Simulation summary

F-43m ZnSe(110) on Cmcm BaCu4S3(011) / r²SCAN+rVV10 with HSE06 band edges / valence band offset E$_{v}$(ZnSe) − E$_{v}$(BaCu$_{4}$S$_{3}$): -1.09 eV / conduction band offset E$_{c}$(ZnSe) − E$_{c}$(BaCu$_{4}$S$_{3}$): 0.384 eV
Fm-3m LaN(100) on P63mc GaN(11-20) / r²SCAN+rVV10 with HSE06 band edges / valence band offset E$_{v}$(LaN) − E$_{v}$(GaN): 0.309 eV / conduction band offset E$_{c}$(LaN) − E$_{c}$(GaN): -2.25 eV